Within r2SCAN+rVV10, the band of the Si-O stretch of OH bonded to Si (mixed with the motion of the slab's own bonds; 3 modes per cell) at the reacting site after the step Y-O-H* + HfCl4 → Y-O-HfCl3* + HCl (earlier: YCp3 binds at O-H and loses Cp as CpH, then H2O replaces the grafted group's Cp with OH, releasing CpH (twice)) on Q³ α-cristobalite SiO2(101) surface (4.9 SiOH nm⁻²) (A_cell = 1.6 nm²) (remark: such values missed their lab check in r2SCAN+rVV10; one OH had gained or lost an atom beforehand, which the equation doesn't show; the product may have lower forms) is found to have an ω_harm (intensity-weighted mean) of 913 1/cm and a harmonic frequency ω of the deuterated analog (D for H) of 913 1/cm.
The band of the rock of GeH3 bonded to Si (mixed with the motion of the slab's own bonds; 2 modes per cell) at the reacting site after the step Ge2H6(g) → GeH3* + GeH3* (at two bonded surface atoms (bare Si and bare Ge)) on H/Si(110) (H-capped everywhere but the reacting site) (A_cell = 1.3 nm²) was studied in PBEsol (remark: the product may have lower forms), where its ω_harm (intensity-weighted mean) equals 459 1/cm.
Within rev-vdW-DF2, the band of the bend of NH bonded to two Mo and N (the higher in wavenumber of 2 such; one mode per cell) at the reacting site after the step N2H4 → NHNH2* + H* (N2H4 dissociates at a bond to H) on Mo(110) with 0.5 ML O in threefold hollows, (2×1) (A_cell = 1.1 nm²) (remark: such values missed their lab check in r2SCAN+rVV10; the product may have lower forms) is found to have a harmonic frequency of 1322 1/cm.
The band of the O-H stretch of weakly hydrogen-bonded OH bonded to Ga (one mode per cell) at the reacting site after the step O-HfCl3* + H2O → O-HfCl2(OH)* + HCl (earlier: HfCl4 binds at O-H and loses Cl as HCl) on a-InGaZnO4 surface at a coverage of 6.9 OH/nm² (A_cell = 1.2 nm²) was studied in rev-vdW-DF2 (remark: such values missed their lab check in r2SCAN+rVV10; one small patch, and a learned potential made the glass; other bonds also changed, which the equation doesn't show; the product may have lower forms), where its harmonic frequency equals 3551 1/cm.